First-principles data

The (0001) surface of GaInO3 [R-3] (18.8 Å film) was studied in r2SCAN meta-GGA, where its EA equals 3.92 eV.

A (11-20) slab of CdPbSSe [R3m] (4.2 Å film) was studied in DFT (PBEsol), where its EA equals 3.53 eV.